orthorhombic Ba₃O₇Ti₂ (Fmm2, no. 42) (at 5 GPa) was studied in DFT (r2SCAN), where its volume equals 13.8 Å³ per atom.

hexagonal CInNbTa (P6̄m2, no. 187) was studied in hybrid DFT (HSE06), where its volume equals 15.5 Å³ per atom.

monoclinic CdHg₂S₂Se (C2, no. 5) was studied in PET-OMat-S+D3(BJ) (machine-learned potential), where its volume equals 24.0 Å³ per atom.

orthorhombic AgAl (Amm2, no. 38) was studied in DFT-PBEsol, where its density of states within about 0.2 eV of the Fermi level equals 0.252 states/eV per atom.

Within DD-PBE0, trigonal AsCdCl₆Tl (P312, no. 149) (using the TlCdSbCl₆ cell parameters) is found to have a calculated smallest direct gap of 4.949 eV.

cubic AsKNa₂ (Fm3̄m, no. 225) was studied in hybrid DFT (HSE06), where its electron effective mass equals 0.11 electron masses.

Experiment gives unstrained Sb2S3 (Pnma) a band gap of 1.7 eV (0 K). Within PBEsol0, orthorhombic antimony sulfide (+2% [001] uniaxial strain, lateral dimensions fixed) is found to have a calculated band gap of 2.62 eV.

Within DFT-PBEsol, gahnite (zinc aluminate) (uniaxial strain ∥ [110]: -2.25%) is found to have a lowest optical phonon at the zone centre (negative if imaginary) of 185.7 cm⁻¹.

monoclinic Ag₁₀InSn (C2/m, no. 12) (ε_biax = +3% in the (001) plane) was studied in DFT-PBEsol (remark: without LO-TO splitting), where its highest zone-center phonon equals 166 cm⁻¹.

Within PBEsol+SOC, monoclinic AuPt₄ (C2/m, no. 12) is found to have a density of states within about 0.2 eV of the Fermi level of 1.265 states/eV per atom.

Within hybrid DFT (HSE06), tetragonal FeRuSc₂ (P4/mmm, no. 123) (remark: doubtful) is found to have a shear modulus (Hill average) of 63.37 GPa, a Young's modulus (Hill average) of 159.9 GPa, an elastic constant C11 of 214.3 GPa, an elastic constant C12 of 76.08 GPa, an elastic constant C13 of 63.74 GPa and an elastic constant C33 of 178.3 GPa.

Within DFT (r2SCAN), trigonal Ge₄PbSi₃ (P3m1, no. 156) is found to have a formation energy of 0.16 eV per atom.

tetragonal As₄GeHg₂Sn (I4̄2m, no. 121) was studied in DFT (LDA), where its density of states within about 0.2 eV of the Fermi level equals 0.139 states/eV per atom.

Within DFT (r2SCAN), orthorhombic Br₂CeI (Cmcm, no. 63) (using the AcBr₂I cell parameters) is found to have a magnetic moment of 0.25 μB per atom.

Measurements on unstrained GaN (P63mc) find a = 3.189, c = 5.186 Å (300 K) and a density of 6.15 g/cm³ (298 K). Within DFT (r2SCAN), GaN (gallium(III) nitride) (uniaxial strain ∥ [11̄00]: -2.4%) is found to have a lattice constant a of 3.139 Å, a lattice constant c of 5.211 Å, a density of 6.155 g/cm³, a mean distance to the nearest neighbour of 1.934 Å, a shortest distance from Ga to its first shell of neighbours of 1.934 Å and a longest distance from Ga to its first shell of neighbours of 1.954 Å.

orthorhombic Au₂Si₅Sr₂Zn (Amm2, no. 38) (uniaxial strain ∥ [100]: +0.5%) was studied in MACE-MPA-0 (machine-learned potential), where its energy relative to the unstrained cell equals 0.078 meV/atom and its uniaxial stress, positive in tension equals 0.259 GPa.